First-principles data

formula & system & functional & remark & result \\
\hline
a-Si$_3$N$_4$ surface at coverages of 4.3 nm⁻² for NH$_2$ and 4.3 nm⁻² for NH & Cl atom (bonded to B; one of 3 alike) of intact adsorbed BCl3, coverage 0.86 per nm² & r2SCAN+rVV10 & one small patch, and a learned potential made the glass; the surface is metastable, as it has a lower form & Cl-B bond distance 1.88 Å; z − z(top heavy atom of the adsorbate-free surface) 1.0 Å \\
bare CoSi2(111), ending in a Si-Co-Si trilayer & Cl atom (bonded to B, and to Si of the surface; one of 3 alike) of intact adsorbed BCl3, coverage 0.91 per nm² & r2SCAN+rVV10 & at best metastable, as a reacted form is lower & Cl-B bond distance 1.96 Å; bond length between adsorbate Cl and surface Si 2.37 Å; z − z(top heavy atom of the adsorbate-free surface) 2.3 Å \\
dried amorphous SiO2, with strained, exposed Si and 1.4 free OH per nm² & Cl atom (bonded to B; one of 3 alike) of intact adsorbed BCl3, coverage 0.69 per nm² & r2SCAN+rVV10 & one small patch, and a learned potential made the glass; the surface is metastable, as it has a lower form; at best metastable, as a reacted form is lower & Cl-B bond distance 1.82 Å; z − z(top heavy atom of the adsorbate-free surface) -1.3 Å \\
clean (111) surface of copper & Cl atom (bonded to B) of intact adsorbed BCl2, coverage 1.14 per nm² & r2SCAN+rVV10 & - & Cl-B bond distance 1.80 Å; z − z(top heavy atom of the adsorbate-free surface) 2.7 Å \\
clean (111) surface of rhodium & Cl atom (bonded to B, and to Rh of the surface; one of 3 alike) of intact adsorbed BCl3, coverage 1.01 per nm² & r2SCAN+rVV10 & at best metastable, as a reacted form is lower & Cl-B bond distance 1.89 Å; bond length between adsorbate Cl and surface Rh 2.54 Å; z − z(top heavy atom of the adsorbate-free surface) 2.5 Å \\
clean (111) surface of iridium & Cl atom (bonded to B, and to Ir of the surface; one of 2 alike) of intact adsorbed BCl3, coverage 0.98 per nm² & r2SCAN+rVV10 & at best metastable, as a reacted form is lower & Cl-B bond distance 1.97 Å; bond length between adsorbate Cl and surface Ir 2.42 Å; z − z(top heavy atom of the adsorbate-free surface) 2.4 Å \\
bare C54-TiSi2(001) & Cl atom (bonded to B, and to Ti of the surface; one of 3 alike) of intact adsorbed BCl3, coverage 0.64 per nm² & r2SCAN+rVV10 & the thin slab distorts; the surface is metastable, as it has a lower form & Cl-B bond distance 1.91 Å; bond length between adsorbate Cl and surface Ti 2.62 Å; z − z(top heavy atom of the adsorbate-free surface) 2.5 Å \\
clean (110) surface of tungsten & Cl atom (bonded to B, and to W of the surface; one of 3 alike) of intact adsorbed BCl3, coverage 0.88 per nm² & r2SCAN+rVV10 & at best metastable, as a reacted form is lower & Cl-B bond distance 1.89 Å; bond length between adsorbate Cl and surface W 2.54 Å; z − z(top heavy atom of the adsorbate-free surface) 2.6 Å \\